Computed values

Crystal	Space group	System	Theory	Remark	net spin magnetic moment per cell [μB]	Maximum spin magnetic moment on a single atom [μB]
Al5GaP2As4	P3m1	neutral Al vacancy (site 4 of 5), calculated in a cell of 48 atoms	DFT-PBEsol	doubtful: the moment doesn't fit the electron count, so bands are partly filled on this k-mesh	0.778	0.157
ordered Cs0.25Rb0.25Li0.5Br	Amm2	substitutional Se impurity at the Br site (site 2 of 3), substituted fraction x = 1/16	DFT-PBEsol	-	1	0.591